Simulation summary

DD-PBE0 on HSE06 geometries run on polar orthorhombic HfO2 [Pca2_1, #29], Sr replacing Hf (Sr_{Hf}), charge -1, spin 1/2, about C1 symmetry, nucleus: Hf with 7 O at 2.01 to 2.32 Å, 2.08 Å from the atom with the most spin (remark: this charge is never the stable one; the electron may be partly the host's own; the isotropic part lacks core polarization) finished: isotropic ¹⁷⁷Hf hyperfine coupling a = -23.3 MHz, axial ¹⁷⁷Hf hyperfine coupling b (A∥ = a + 2b) = -0.93 MHz